Within r2SCAN, harmonic, BaPd<sub>5</sub>Sb<sub>4</sub> (No. 82) (element: Ba) is found to have a r2SCAN frequency of the lowest optical mode at Γ (negative values denote imaginary frequencies) of 34 cm^-1, a max. phonon frequency at q = 0 (r2SCAN, without NAC) of 212 cm^-1, a softest cell-doubling zone-boundary phonon in r2SCAN (imaginary frequencies given as negative) of 18 cm^-1, a largest imaginary phonon frequency (r2SCAN, given as negative, 0 if none) of 0 cm^-1, a phonon cutoff frequency from r2SCAN of 219 cm^-1 and an average phonon frequency ⟨ω⟩ calculated with r2SCAN of 119 cm^-1.
Within r2SCAN+rVV10, harmonic, Ti<sub>10</sub>CuGa<sub>2</sub>Sb<sub>5</sub> (No. 8) (element: Sb) is found to have a r2SCAN frequency of the lowest optical mode at Γ (negative values denote imaginary frequencies) of 83 cm^-1, a max. phonon frequency at q = 0 (r2SCAN, without NAC) of 314 cm^-1, a softest cell-doubling zone-boundary phonon in r2SCAN (imaginary frequencies given as negative) of 67 cm^-1, a largest imaginary phonon frequency (r2SCAN, given as negative, 0 if none) of 0 cm^-1, a phonon cutoff frequency from r2SCAN of 316 cm^-1 and an average phonon frequency ⟨ω⟩ calculated with r2SCAN of 192 cm^-1.
Within r2SCAN, harmonic, SrGe2 (I41/amd) is found to have a r2SCAN frequency of the lowest optical mode at Γ (negative values denote imaginary frequencies) of 38 cm^-1, a max. phonon frequency at q = 0 (r2SCAN, without NAC) of 233 cm^-1, a softest cell-doubling zone-boundary phonon in r2SCAN (imaginary frequencies given as negative) of 37 cm^-1, a largest imaginary phonon frequency (r2SCAN, given as negative, 0 if none) of 0 cm^-1, a phonon cutoff frequency from r2SCAN of 237 cm^-1 and an average phonon frequency ⟨ω⟩ calculated with r2SCAN of 119 cm^-1.
Within r2SCAN, harmonic, TlCu<sub>2</sub>SbS<sub>4</sub> (No. 40) (element: Tl) is found to have a r2SCAN frequency of the lowest optical mode at Γ (negative values denote imaginary frequencies) of 31 cm^-1, a max. phonon frequency at q = 0 (r2SCAN, without NAC) of 351 cm^-1, a softest cell-doubling zone-boundary phonon in r2SCAN (imaginary frequencies given as negative) of 24 cm^-1, a largest imaginary phonon frequency (r2SCAN, given as negative, 0 if none) of 0 cm^-1, a phonon cutoff frequency from r2SCAN of 354 cm^-1 and an average phonon frequency ⟨ω⟩ calculated with r2SCAN of 160 cm^-1.
V3Ru5CuGe (R3m) (element: Ge) was studied in r2SCAN, harmonic, where its r2SCAN frequency of the lowest optical mode at Γ (negative values denote imaginary frequencies) equals 116 cm^-1, its max. phonon frequency at q = 0 (r2SCAN, without NAC) equals 284 cm^-1, its softest cell-doubling zone-boundary phonon in r2SCAN (imaginary frequencies given as negative) equals 59 cm^-1, its largest imaginary phonon frequency (r2SCAN, given as negative, 0 if none) equals 0 cm^-1, its phonon cutoff frequency from r2SCAN equals 330 cm^-1 and its average phonon frequency ⟨ω⟩ calculated with r2SCAN equals 199 cm^-1.
Sm<sub>2</sub>GeO<sub>5</sub> (No. 14) was studied in r2SCAN, harmonic, where its r2SCAN frequency of the lowest optical mode at Γ (negative values denote imaginary frequencies) equals 61 cm^-1, its max. phonon frequency at q = 0 (r2SCAN, without NAC) equals 848 cm^-1, its softest cell-doubling zone-boundary phonon in r2SCAN (imaginary frequencies given as negative) equals 39 cm^-1, its largest imaginary phonon frequency (r2SCAN, given as negative, 0 if none) equals 0 cm^-1, its phonon cutoff frequency from r2SCAN equals 866 cm^-1 and its average phonon frequency ⟨ω⟩ calculated with r2SCAN equals 342 cm^-1.
Tl<sub>3</sub>PbZrTe<sub>4</sub>I (No. 76) was studied in r2SCAN+rVV10, harmonic, where its r2SCAN frequency of the lowest optical mode at Γ (negative values denote imaginary frequencies) equals 9 cm^-1, its max. phonon frequency at q = 0 (r2SCAN, without NAC) equals 167 cm^-1, its softest cell-doubling zone-boundary phonon in r2SCAN (imaginary frequencies given as negative) equals 12 cm^-1, its largest imaginary phonon frequency (r2SCAN, given as negative, 0 if none) equals 0 cm^-1, its phonon cutoff frequency from r2SCAN equals 181 cm^-1 and its average phonon frequency ⟨ω⟩ calculated with r2SCAN equals 74 cm^-1.
Ga5P3Se3 (Pmc21) was studied in r2SCAN+rVV10, harmonic, where its r2SCAN frequency of the lowest optical mode at Γ (negative values denote imaginary frequencies) equals 57 cm^-1, its max. phonon frequency at q = 0 (r2SCAN, without NAC) equals 386 cm^-1, its softest cell-doubling zone-boundary phonon in r2SCAN (imaginary frequencies given as negative) equals 29 cm^-1, its largest imaginary phonon frequency (r2SCAN, given as negative, 0 if none) equals 0 cm^-1, its phonon cutoff frequency from r2SCAN equals 393 cm^-1 and its average phonon frequency ⟨ω⟩ calculated with r2SCAN equals 210 cm^-1.